Computed values

According to PBEsol, GdY3Cu2O8 (space group Amm2) has a N(E) within ~0.4 eV of E_F of 0.121 states/eV per atom, a spin polarization near E_F of 5.84 % and a maximum site-projected spin moment of 6.838 μB.
At the HISS level, a neutral Ca vacancy (next to 1 Al, 6 Ca and 7 Mg) in Ca6Mg5Al (space group C2/m) (24-atom cell) shows a N(E) within ~0.4 eV of E_F of 0.580 states/eV per atom.
According to vdW-DF-C09, the Te_Y[0] defect in YTe2 (space group P4/nmm) (24-atom simulation cell) (remark: doubtful: the cell's symmetry or starting geometry may have kept it from a lower structure) has a N(E) within ~0.4 eV of E_F of 0.323 states/eV per atom.
According to LDA, Ir substituting for Ru (next to 4 Co, 4 Nb and 4 Ru) in TaNbRu3Co3 (space group P-4m2) (16.7% Ir) has a N(E) within ~0.4 eV of E_F of 1.076 states/eV per atom.
At the LDA level, Ti6Ga2C (space group P4/mmm) shows a N(E) within ~0.4 eV of E_F of 1.038 states/eV per atom.
According to r²SCAN, the Fe_Pt[0] defect (next to 2 Fe and 10 Ni) in FePt3Ni8 (space group P2/m) (24-atom simulation cell) has a N(E) within ~0.4 eV of E_F of 0.937 states/eV per atom, a spin polarization near E_F of -65.93 %, a net spin magnetisation per cell of 24.01 μB and a maximum site-projected spin moment of 3.269 μB.
According to SOGGA11, La2CoAl8 (space group P4/mmm) has a N(E) within ~0.4 eV of E_F of 0.362 states/eV per atom.
At the HSE06 level, Ti4Cu3O12 (space group Im-3) shows a N(E) within ~0.4 eV of E_F of 0.268 states/eV per atom.
According to r2SCAN+rVV10, IrPt3Ni3 (space group R-3) has a N(E) within ~0.4 eV of E_F of 1.143 states/eV per atom, a spin polarization near E_F of -34.32 % and a maximum site-projected spin moment of 0.922 μB.
According to rev-vdW-DF2, HfTi4N (space group P-1) has a N(E) within ~0.4 eV of E_F of 0.956 states/eV per atom.
According to HSE06, CuZnBi (space group F-43m) has a N(E) within ~0.4 eV of E_F of 0.258 states/eV per atom.
At the PBEsol level, La2Ir4CoAs3 (space group P-4m2) shows a N(E) within ~0.4 eV of E_F of 0.605 states/eV per atom, a spin polarization near E_F of -21.06 % and a maximum site-projected spin moment of 1.560 μB.
At the LDA level, MoWPt6Cu4 (space group I4/mmm) shows a N(E) within ~0.4 eV of E_F of 0.649 states/eV per atom.
According to mBEEF, the V_Ti[0] defect in Hf3Ti3Ge2Si (space group P31m) (27-atom simulation cell) has a N(E) within ~0.4 eV of E_F of 0.757 states/eV per atom.
At the HISS level, Ta2Sn4Pt2PSe15 (space group Cm) (dopants on nearby sites) shows a N(E) within ~0.4 eV of E_F of 0.207 states/eV per atom.
According to r2SCAN+D3(BJ)-ATM, a neutral Ta-on-Nb antisite in TaNb2WS8 (space group Imm2) (24-atom cell) (remark: doubtful: the cells may differ in a second way, such as a distortion that only some of them made, so their differences needn't come from the stated change) has a N(E) within ~0.4 eV of E_F of 0.493 states/eV per atom.
According to HSEsol, a neutral In-on-As antisite in Ta4InC2As (space group P-6m2) (32-atom cell) has a N(E) within ~0.4 eV of E_F of 0.297 states/eV per atom.
According to HSE06, the V_Mg[0] defect in MgZrPdAg (space group F-43m) (32-atom simulation cell) has a N(E) within ~0.4 eV of E_F of 0.593 states/eV per atom.
At the PBEsol level, the Ge_Sn defect in CaPd4In2Sn (space group R-3m) (doped with 25% germanium) shows a N(E) within ~0.4 eV of E_F of 0.364 states/eV per atom.
According to GFN1-xTB (tight binding), the Te_Se defect in Zr2Se (space group P6_3/mmc) (substitution level 1/8) (remark: doubtful: it relaxed to a cell whose proportions differ from the given one's by over 8%) has a N(E) within ~0.4 eV of E_F of 4.271 states/eV per atom.
At the r2SCAN+D3(BJ)-ATM level, Ca6Zn5Sn (space group Immm) shows a N(E) within ~0.4 eV of E_F of 0.527 states/eV per atom.
At the HSE06+D3(BJ) level, the P_Se defect in CaCu2Sb2O4Se2 (space group P-1) (substitution level 1/8) shows a N(E) within ~0.4 eV of E_F of 0.247 states/eV per atom.
At the HSE06 level, the Hf_Zr defect (3-fold site) in 312 MAX phase Zr3C2Sn (substitution level 1/18) shows a N(E) within ~0.4 eV of E_F of 0.222 states/eV per atom.
At the PBEsol level, a neutral O vacancy (next to 2 Ir and 1 Ti) in TiIrO4 (space group Pmn21) (48-atom cell) (remark: doubtful: the average over energy may be far from the value at the Fermi level itself, and can even change the other way) shows a N(E) within ~0.4 eV of E_F of 0.325 states/eV per atom.